## Mo₂Rh₅Ir (space group Amm2, #38)
r2SCAN meta-GGA results
shear modulus: 152 GPa
Young's modulus: 392 GPa
Poisson ratio: 0.29
density: 13.3 g/cm³
hydrostatic bulk modulus: 308 GPa
universal anisotropy index: 0.07

## TaWC (space group P3m1, #156)
r2SCAN meta-GGA results
field gradient Vzz (C): -0.13 ×10²¹ V/m²
field gradient's asymmetry (C): 0.00

## ordered YSe₀.₈S₀.₂ (space group I4/mmm, #139)
r2SCAN meta-GGA results
daylight through a 10 nm film: 72 %
width of hyperbolic range: 0.00 eV
mean interband ε2 from 800 to 2500 nm: 15

## Pb(AsF₆)₂ (space group P4̄m2, #115)
r2SCAN+rVV10 results
electron density of states mass: 1.5 m_e
effective density of conduction states at 300 K: 4.5e+19 per cm³
distance to the next conduction band: 0.52 eV
hole mass: 2.5 m_e
hole density of states mass: 4.1 m_e
effective density of valence states at 300 K: 2.1e+20 per cm³

## Ag₂Te₂Se₅ (space group Ima2, #46)
r2SCAN+rVV10 results
mean Bader charge (Ag): 0.34 e
mean Bader charge (Te): 0.80 e
mean Bader charge (Se): -0.45 e

## Cu₈Zn₂Ga (space group C2/m, #12)
r2SCAN meta-GGA results
volume: 12 Å³/atom

## Sb₈Te₉ (space group R3̄m, #166)
r2SCAN+rVV10 results
plasmonic quality −ε1/ε2 at 633 nm: 0.10
sunlight absorbed by an opaque piece: 32 %
daylight through a 10 nm film: 8 %
width of hyperbolic range: 0.00 eV
mean interband ε2 from 800 to 2500 nm: 37

## Fe₃Ni₁₂Al (space group P4/mmm, #123)
r2SCAN meta-GGA results
site moments (Al): -0.04 μB

## Sr₂Mn₂P₂N (space group C2/m, #12)
r2SCAN meta-GGA results
largest spin moment within a sphere: 2.92 μB

## Hg₃HfO₂F₆ (space group R3̄m, #166)
r2SCAN+rVV10 results
energy above hull: 16 meV/atom
cohesive energy: 3.94 eV/atom
density: 8.68 g/cm³
formation energy with spin-orbit coupling: -2.269 eV/atom

## Zr₂TaGa₂ (space group P4/mbm, #127)
r2SCAN meta-GGA results
electrons per atom (filled shells, Ga 4p): 2.4
band centre from the Fermi level (filled shells, Ga 4p): -2.22 eV

## Ir₂Ge₅ (space group C2/c, #15)
r2SCAN meta-GGA results
resistivity times mean free path along worst axis: 29.6 ×10⁻¹⁶ Ω m²